Calculated properties

We ran r2SCAN on Zn3Ga2Te2O12 (C2, #5) and found that its formation energy is -1.52 eV/atom. We ran PBEsol on TiMn4ZnGa2 intermetallic (I41/amd, #141) and found that its formation energy is -0.12 eV/atom. When CoPd3Be4 (P4/mmm) is calculated with r2SCAN, the formation energy is -0.50 eV/atom. When Ta4Nb2FeNi2 intermetallic (I4/mcm, #140) is calculated with r2SCAN, the formation energy is -0.14 eV/atom. We ran r2SCAN on cesium palladium oxide (CsPd3O4) (P4/mmm, #123) and found that its formation energy is -0.58 eV/atom. We ran r2SCAN on FeCoPd2 (I4/mmm) and found that its formation energy is -0.08 eV/atom. We ran r2SCAN+rVV10 on barium beryllium fluoride (BaBe4F10) (I-4, #82) and found that its formation energy is -3.56 eV/atom. When barium tantalum oxide (Ba3Ta2O8) (R-3m, #166) is calculated with PBE, the formation energy is -2.98 eV/atom. When silver cadmium scandium telluride (AgCd2ScTe4) (R3m, #160) is calculated with r2SCAN, the formation energy is -0.71 eV/atom. We ran r2SCAN on sodium palladium germanide (Na2PdGe) (P63/mmc, #194) and found that its formation energy is -0.24 eV/atom. When cesium hexachlororhenate (Fm-3m, #225) is calculated with r2SCAN, the formation energy is -1.66 eV/atom. When Sr3Al2O5Cl2 (I4/mmm, #139) (spin-restricted) is calculated with r2SCAN, the formation energy is -3.14 eV/atom. We ran r2SCAN on lithium iron oxide (LiFe3O5) (P1, #1) and found that its formation energy is -1.70 eV/atom. We ran r2SCAN+U on MnInOF3 (Amm2) and found that its formation energy is -2.59 eV/atom. We ran r2SCAN+rVV10 on cesium lutetium magnesium oxide (CsLuMgO3) (Cmcm, #63) and found that its formation energy is -2.89 eV/atom. We ran PBE on NH4CdCl3-type strontium hafnium selenide and found that its formation energy is -1.60 eV/atom. When Mg2Ru (I4/mmm) is calculated with r2SCAN, the formation energy is 0.07 eV/atom. We ran r2SCAN on Sc2ZrOs2Cd (P4/mmm) and found that its formation energy is -0.53 eV/atom. When SnGe8Si (Cm) is calculated with r2SCAN, the formation energy is 0.03 eV/atom. When nickel orthovanadate (R-3m, #166) is calculated with r2SCAN+U, the formation energy is -1.88 eV/atom. When KFePdF6 (Pmma) is calculated with HSE06, the formation energy is -2.31 eV/atom. When EuB2O3F2 (P21, #4) is calculated with r2SCAN, the formation energy is -3.05 eV/atom. When lutetium bismuth telluride (LuBiTe3) (R3m, #160) is calculated with r2SCAN+D4, the formation energy is -0.89 eV/atom. We ran r2SCAN+D4 on silicon tetrachloride (P21/c, #14) and found that its formation energy is -1.49 eV/atom.